First-principles data

crystal; space group; system; method; remark; result; experiment
Mg2Cd2SeTe3; Pmmm; -; LDA; doubtful; D(E) averaged from about 0.2 eV below to about 0.2 eV above E_F 0.201 states/eV per atom; -
Ba3Al2Si2; Immm; +3% biaxial strain in the (100) plane; MS2; -; D(E) averaged from about 0.2 eV below to about 0.2 eV above E_F 0.423 states/eV per atom; -
monoclinic Si3C2; Cm; -0.8% uniaxial strain along [010]; GFN1-xTB (tight binding); -; "D(E) averaged from about 0.2 eV below to about 0.2 eV above E_F 0.214 states/eV per atom; energy difference ΔE with respect to the unstrained lattice 0.422 meV/atom; stress along the uniaxial loading direction (positive for tension) -1.128 GPa"; -
trigonal GePb2; P-3m1; -; revPBE; -; D(E) averaged from about 0.2 eV below to about 0.2 eV above E_F 0.232 states/eV per atom; -
tetragonal BaPbGe2O6; P4/mmm; -; PBEsol+U; -; D(E) averaged from about 0.2 eV below to about 0.2 eV above E_F 0.179 states/eV per atom; -
tetragonal Sb2TiGaO6; I4/m; at 12 GPa; LDA; -; D(E) averaged from about 0.2 eV below to about 0.2 eV above E_F 0.279 states/eV per atom; -
cubic MnZn; Pm-3m; -; r2SCAN; not the ground state; "D(E) averaged from about 0.2 eV below to about 0.2 eV above E_F 0.587 states/eV per atom; mean Fermi velocity ⟨v_F⟩ 4.680 10⁵ m/s; spin polarisation near the Fermi level -47.14 %; highest spin magnetic moment among all atomic sites 3.583 μB"; Mn0.50Zn0.50 (alloy, β1, CsCl type, Pm-3m): ordered moment = 3.4 μB (for Mn, canted, total Mn moment, neutron diffraction)
trigonal GeHg2SnO5; P3m1; -; PBE+D3(BJ); -; D(E) averaged from about 0.2 eV below to about 0.2 eV above E_F 0.190 states/eV per atom; -